First-principles data

one Cs atom on free-standing monolayer 1H-WS2 with one W vacancy by RPBE on r2SCAN+rVV10 geometries (remark: the same calculation in r2SCAN+rVV10 missed its lab check) -> binding energy at the global-minimum site with respect to the free atom, positive if bound 2.78 eV, penetration transition-state energy vs. free atom 3.80 eV, lowest-energy-site energy with respect to an adatom on the pristine monolayer -1.89 eV, saddle-point energy for permeation through the sheet, relative to an adatom on the pristine sheet 4.69 eV
anatase-type TiO2 containing 1 oxygen vacancy and 2 Ti-site B for every 8 formula units, most stable of the configurations tested, unstressed, P1 space group, axes in the ideal anatase setting with a ≤ b by r2SCAN+rVV10 (remark: not checked against measurements; the anatase cell is probably only metastable) -> lattice parameter along the a axis 3.710 Å, lattice parameter b 3.823 Å, c-axis length 9.439 Å, unit-cell volume per formula unit (V/Z) 33.43 Å³, maximum deviation of the cell angles from 90° 2.7 °
Zr-substituted rutile TiO2 (1 Zr_Ti per 8-f.u. cell), (110) film at -2% biaxial strain, space group Imm2, the ideal rutile cell's axes a ≤ b, single domain at 0 K and fixed strain by PBEsol (remark: the same calculation in r2SCAN+rVV10 missed its lab check; for one orientation of the dopants; undoped rutile TiO2 comes out much too soft) -> avg. static dielectric constant κ 121, total (electronic + ionic) out-of-plane dielectric constant 136, static κ along the a axis 121, static dielectric tensor component εbb 121, zero-frequency relative permittivity for E ∥ c 121
cubic boron arsenide in F-43m, no. 216, Ta_i center by HSE06 (remark: a lower state may be missing; this method missed its lab check) -> minimum stable charge q_min -1 e
isolated slab with 8 metal-atom layers built from bulk P42/nmc ZrO2 in the (100) orientation, indexed using lattice parameters 3.6, 3.6 and 5.2 Å, applied biaxial strain of +1.5%, nothing adsorbed by r2SCAN+rVV10 (remark: not checked against measurements; it may have no barrier to the lower form; only metastable) -> eff. coordination no., cation layer 1 from the surface, avg. of both faces 5.2, eff. coordination no., cation layer 2 from the surface, avg. of both faces 6.2, eff. coordination no., cation layer 3 from the surface, avg. of both faces 6.65, eff. coordination no., cation layer 4 from the surface, avg. of both faces 6.3
amorphous form of InGaZnO4, O atom (bonded to 2 In, 1 Ga and 1 Zn; 3.21 Å from the defect) at interstitial H (charge -1; as a hydroxyl; nearest metals Ga at 2.4 Å, Ga at 2.5 Å, Ga at 2.7 Å, In at 2.8 Å and Ga at 2.9 Å) by LAK on r2SCAN geometries (remark: such values missed their lab check; a learned potential made the glass; it may ionize in a larger cell; metals trap two of the electrons, and in HSE06 such forms are almost never as stable as charge +1; the sign means little, as η is near 1) -> ¹⁷O NMR quadrupolar coupling parameter C_Q 1.93 MHz
Hf(HI)NI2 adsorbed on Hf/N-terminated HfN(100) by optB88-vdW//rev-vdW-DF2 (remark: the same calculation in rev-vdW-DF2 missed its lab check) -> E_f (vs. Hf(s), HI(g), NH3(g), H2(g)) -6.47 eV
gallium phosphide, Au_Ga center, spin magnetic moments of 2 and 1 μB in charge states 0 and -1, respectively by DD-r2SCAN (remark: the spin is unsure; such values missed their lab check) -> vertical transition energy for radiative electron capture, initial charge state 0 1.58 eV, vertical photoionization energy for electron emission from charge state -1 1.86 eV, vertical emission energy for radiative hole capture at charge state -1 0.49 eV, Franck-Condon photoionization energy for hole release from charge 0 0.78 eV